With r2SCAN, we obtain for iridium in an interstitial position in beta-silicon nitride (q = -1) (remark: such values missed their lab check) a N 1s binding energy shift relative to defect-free bulk in the initial-state approximation (single atom 2.2 Å from the defect centre) of 0.20 eV, a N 1s binding energy shift relative to defect-free bulk in the initial-state approximation (single atom 2.3 Å from the defect centre) of 0.41 eV, a N 1s binding-energy shift from the defect-free crystal in the initial-state approximation (average of 2 atoms 2.8 Å from the defect center) of -1.08 eV, a N 1s binding energy shift relative to defect-free bulk in the initial-state approximation (single atom 2.9 Å from the defect centre) of -0.14 eV, a N 1s binding energy shift relative to defect-free bulk in the initial-state approximation (single atom 3.0 Å from the defect centre) of -0.41 eV and a N 1s binding energy shift relative to defect-free bulk in the initial-state approximation (single atom 3.1 Å from the defect centre) of -0.41 eV.
With r2SCAN, we obtain for a missing boron atom in cubic boron nitride (q = -3) (remark: such values missed their lab check) a N 1s binding-energy shift from the defect-free crystal in the initial-state approximation (average of 4 atoms 1.7 Å from the defect center) of -4.48 eV.
With r2SCAN, we obtain for B on Al's site next to a vacancy of N in wurtzite AlN [P63mc] (charge +1) (remark: such values missed their lab check) an initial-state ΔEB(N 1s), defective minus perfect crystal, for a single atom 2.0 Å from the defect centre (lower signed value of 2 site types there) of 1.30 eV, a mean N 1s BE shift vs. defect-free bulk in the initial-state approximation (2 atoms 2.0 Å from the defect centre, higher-valued of 2 groups at this distance) of 1.38 eV, a N 1s binding energy shift relative to defect-free bulk in the initial-state approximation (single atom 2.9 Å from the defect centre) of 0.48 eV and a N 1s binding-energy shift from the defect-free crystal in the initial-state approximation (average of 3 atoms 3.3 Å from the defect center) of 0.55 eV.
Calculations on fluorine in an interstitial position complexed with fluorine in an interstitial position in wurtzite gallium nitride [P63mc] (q = -2) with r2SCAN (remark: such values missed their lab check) yield a N 1s binding-energy shift from the defect-free crystal in the initial-state approximation (average of 2 atoms 4.5 Å from the defect center) of -1.32 eV.
Calculations on a vacancy of Si in Si2N2O [Cmc21] (charge 0) with r2SCAN (remark: such values missed their lab check) yield a N 1s binding energy shift relative to defect-free bulk in the initial-state approximation (single atom 2.8 Å from the defect centre) of 0.43 eV, an O 1s binding energy shift relative to defect-free bulk in the initial-state approximation (single atom 3.0 Å from the defect centre) of -0.17 eV, a N 1s binding energy shift relative to defect-free bulk in the initial-state approximation (single atom 3.7 Å from the defect centre) of -0.18 eV, a N 1s binding energy shift relative to defect-free bulk in the initial-state approximation (single atom 3.8 Å from the defect centre) of -0.28 eV, a N 1s binding energy shift relative to defect-free bulk in the initial-state approximation (single atom 4.3 Å from the defect centre) of -0.59 eV and a N 1s binding energy shift relative to defect-free bulk in the initial-state approximation (single atom 4.6 Å from the defect centre) of -0.57 eV.